First-principles data

At the r2SCAN on HSE06 geometries level, Mg(Al)–Ga(Al) in alpha-aluminum oxide (charge 0, spin 1/2, about C1 symmetry, nucleus: Al with 6 O at 1.83 to 2.01 Å, 1.84 Å from the atom with the most spin) shows a ²⁷Al C_Q of 3.10 MHz and an atomic spin population (Voronoi partitioning) of -0.007 electrons.
At the HSE06 hybrid DFT level, C(N)–Be(Al) in 2H-aluminum nitride (charge -1, spin 1/2, about C3v symmetry, nucleus: Al with 3 N at 1.89 to 1.93 Å and 1 C at 1.90 Å, 1.9 Å from the atom with the most spin, mean of 3 alike) shows a ²⁷Al C_Q of -8.86 MHz, an asymmetry parameter η of 0.60, an atomic spin population (Voronoi partitioning) of 0.012 electrons, a s-projected spin magnetization within the atom's PAW sphere of -0.003 electrons, a net p-electron spin within the atom's projector augmented-wave sphere of -0.001 electrons and an integrated d spin density inside the atomic PAW sphere of 0.006 electrons.